Crystal & Symmetry & Case & Method & Remark & Result \\
\hline
copper (Cu) & #225 & self-supporting film (orientation (111), thickness 3.92 nm), 19 atomic layers, 300 K, current along [1-21] & PBEsol on rescaled r2SCAN geometries & not checked against measurements & ballistic Landauer conductance per width 55.0 G₀/nm; ballistic conductance normalised to cross-sectional area 1.09 ×10¹⁵ S/m²; Sharvin conductance per unit area relative to the bulk value 0.959; conductivity relative to bulk at the same constant relaxation time 0.931 \\
nickel monoaluminide (NiAl) & #221 & self-supporting film (orientation (111), thickness 0.74 nm), 9 atomic layers, both faces Al-terminated, with 7.1 F atoms/nm² adsorbed in an ordered layer on the top face, 300 K, current along [1-21] & r2SCAN & not checked against measurements & width-normalized ballistic conductance at ΔE$_F$ = -0.2 eV 7.67 G₀/nm; width-normalized ballistic conductance at ΔE$_F$ = -0.1 eV 8.11 G₀/nm; width-normalized ballistic conductance at ΔE$_F$ = +0.1 eV 9.92 G₀/nm; width-normalized ballistic conductance at ΔE$_F$ = +0.2 eV 10.5 G₀/nm \\
ruthenium monosilicide (RuSi) & #221 & self-supporting film (orientation (110), thickness 0.21 nm), 1 atomic layer, 300 K, current along [1-10] & RPBE on rescaled r2SCAN geometries & not checked against measurements & width-normalized ballistic conductance at ΔE$_F$ = -0.2 eV 4.18 G₀/nm; width-normalized ballistic conductance at ΔE$_F$ = -0.1 eV 4.03 G₀/nm; width-normalized ballistic conductance at ΔE$_F$ = +0.1 eV 3.90 G₀/nm; width-normalized ballistic conductance at ΔE$_F$ = +0.2 eV 3.81 G₀/nm \\
molybdenum (Mo) & #229 & self-supporting film (orientation (111), thickness 1.82 nm), 20 atomic layers, 300 K, current along [1-21] & r2SCAN & not checked against measurements & ballistic Landauer conductance per width 9.17 G₀/nm; ballistic conductance normalised to cross-sectional area 0.390 ×10¹⁵ S/m²; Sharvin conductance per unit area relative to the bulk value 0.327; conductivity relative to bulk at the same constant relaxation time 0.139 \\
nickel disilicide (NiSi$_2$) & #225 & self-supporting film (orientation (111), thickness 1.24 nm), 12 atomic layers, both faces Si-terminated and cut 0.78 Å above the next Ni layer, 300 K, current along [1-21] & r2SCAN & not checked against measurements & width-normalized ballistic conductance at ΔE$_F$ = -0.2 eV 6.29 G₀/nm; width-normalized ballistic conductance at ΔE$_F$ = -0.1 eV 6.30 G₀/nm; width-normalized ballistic conductance at ΔE$_F$ = +0.1 eV 9.62 G₀/nm; width-normalized ballistic conductance at ΔE$_F$ = +0.2 eV 10.2 G₀/nm \\
titanium monosilicide (TiSi) & #62 & self-supporting film (orientation (100), thickness 0.33 nm), 4 atomic layers, both faces Ti-terminated and cut 0.86 Å above the next Si layer, 300 K, current along [010] & r2SCAN & not checked against measurements; very sensitive to the Fermi level & ballistic Landauer conductance per width 0.942 G₀/nm; ballistic conductance normalised to cross-sectional area 0.224 ×10¹⁵ S/m²; Sharvin conductance per unit area relative to the bulk value 0.892; conductivity relative to bulk at the same constant relaxation time 0.685 \\
gold (Au) & #225 & self-supporting film (orientation (111), thickness 1.19 nm), 5 atomic layers, 300 K, current along [1-21] & r2SCAN & not checked against measurements & ballistic Landauer conductance per width 13.2 G₀/nm; ballistic conductance normalised to cross-sectional area 0.861 ×10¹⁵ S/m²; Sharvin conductance per unit area relative to the bulk value 0.995; conductivity relative to bulk at the same constant relaxation time 0.995 \\
scandium trialuminide (Al$_3$Sc) & #221 & self-supporting film (orientation (111), thickness 1.18 nm), 5 atomic layers, with 3.5 N atoms/nm² adsorbed in an ordered layer on the top face, 300 K, current along [10-1] & PBEsol on rescaled r2SCAN geometries & not checked against measurements & ballistic Landauer conductance per width 4.60 G₀/nm; ballistic conductance normalised to cross-sectional area 0.303 ×10¹⁵ S/m²; Sharvin conductance per unit area relative to the bulk value 0.526; conductivity relative to bulk at the same constant relaxation time 0.254; G$_{bal}$/G$_{bal}$,clean along the same crystal direction 0.868 \\